DFT-r2SCAN predicts that the (21$\bar{3}$0) facet of trigonal LuBi$_3$O$_6$ (P31c) has a surface energy of 0.2 J/m².
DFT-r2SCAN gives the (210) facet of tetragonal CsCuGeTe$_3$ (P4cc) a surface energy of 0.2 J/m².
DFT-r2SCAN predicts that the (103) facet of orthorhombic YBiTe$_3$ (Fddd) has a surface energy of 0.3 J/m².
DFT-r2SCAN predicts that the (001) facet of monoclinic CsTlZnSiTe$_4$ (C2/c) has a surface energy of 0.1 J/m².
DFT-r2SCAN predicts that the (0001) surface of GeSbTe (P3m1) has a surface energy of 0.1 J/m².
r2SCAN+D4 predicts that the (01$\bar{1}$3) facet of trigonal Li$_4$Ag$_2$Te$_3$ (P$\bar{3}$m1) has a surface energy of 0.4 J/m².
r2SCAN+rVV10 predicts that the (100) facet of monoclinic K$_2$PrSbS$_4$ (P2/c) has a surface energy of 0.3 J/m².
r2SCAN+rVV10 predicts that the (310) facet of cubic ordered Hg$_{0.25}$Zn$_{0.75}$S (P$\bar{4}$3m) has a surface energy of 0.7 J/m².
r2SCAN+rVV10 gives the (113) facet of tetragonal BeZn$_2$SnP$_2$Te$_2$ (P$\bar{4}$m2) a surface energy of 0.8 J/m².
DFT-r2SCAN gives the (100) facet of cubic InCr$_2$Te$_4$ (Fd$\bar{3}$m) a surface energy of 0.4 J/m².
DFT-r2SCAN gives the (0001) facet of rhombohedral ScGaRh$_2$O$_6$ (R3) a surface energy of 1.1 J/m².
r2SCAN+rVV10 predicts that the (1$\bar{1}$0) facet of triclinic (C$_2$H$_6$)(CH$_4$)(HCl)$_2$(PClF$_2$) (P1) (remark: perhaps lowered by a distortion) has a surface energy of 0.1 J/m².